First-principles data

Sn7C3Ge4 (R3m) by PET-MAD-S 1.6 (machine-learned potential) → lowest q = 0 optical phonon frequency ν_opt (minus sign if imaginary) 24.77 cm-1
Fe7 Pd1 (Im-3m, #229) by MACE-MPA-0 (machine-learned potential) → lowest q = 0 optical phonon frequency ν_opt (minus sign if imaginary) 118.5 cm-1
Hf1 Mo1 N2 (P-3m1, #164) by MACE-MPA-0 (machine-learned potential) → lowest q = 0 optical phonon frequency ν_opt (minus sign if imaginary) 115.8 cm-1
La2 O9 Ti3 Y1 (P4/mmm, #123) by MACE-MPA-0 (machine-learned potential) → lowest q = 0 optical phonon frequency ν_opt (minus sign if imaginary) -125.3 cm-1
Al1 Au1 Cs2 I6 (P4/mmm, #123) by PET-OMAD-S (machine-learned potential) → lowest q = 0 optical phonon frequency ν_opt (minus sign if imaginary) -113.2 cm-1
HfTiO4 (Cmmm) by PBE → lowest q = 0 optical phonon frequency ν_opt (minus sign if imaginary) -191.3 cm-1
Ge3Si3N8 (Cc) by PET-MAD-S 1.6 (machine-learned potential) → lowest q = 0 optical phonon frequency ν_opt (minus sign if imaginary) 133.3 cm-1
GaAl2As3 (P3m1), -0.8% uniaxial strain along [1-100] by PBEsol → lowest q = 0 optical phonon frequency ν_opt (minus sign if imaginary) 59.90 cm-1
NbP (I41md), +0.75% biaxial strain in the (100) plane by PET-MAD-S 1.6 (machine-learned potential) → lowest q = 0 optical phonon frequency ν_opt (minus sign if imaginary) 173.6 cm-1
Al1 As4 Ga3 In1 N1 (Cm, #8) by MACE-MPA-0 (machine-learned potential) → lowest q = 0 optical phonon frequency ν_opt (minus sign if imaginary) 52.12 cm-1
Cs2Ge2Cl3Br3 (Cm) by PET-OMat-S (machine-learned potential) → lowest q = 0 optical phonon frequency ν_opt (minus sign if imaginary) 17.90 cm-1
Ga1 N1, +3% biaxial strain in (11-20), no Poisson relaxation by PBEsol → lowest q = 0 optical phonon frequency ν_opt (minus sign if imaginary) 152.2 cm-1
rock-salt SrTe (Fm-3m, #225), biaxial ε∥ = +1.6%, (001) plane by r2SCAN → lowest q = 0 optical phonon frequency ν_opt (minus sign if imaginary) 103.7 cm-1
Al2 N1 P1 (Pmn21, #31) by PBEsol → lowest q = 0 optical phonon frequency ν_opt (minus sign if imaginary) 83.33 cm-1
Si9 Sn1 (Imm2, #44) by PET-OMat-S (machine-learned potential) → lowest q = 0 optical phonon frequency ν_opt (minus sign if imaginary) 76.10 cm-1
As2 Ca1 Ga1 Li1 (P3m1, #156), biaxial ε∥ = -1.2%, (0001) plane by PBEsol → lowest q = 0 optical phonon frequency ν_opt (minus sign if imaginary) 83.30 cm-1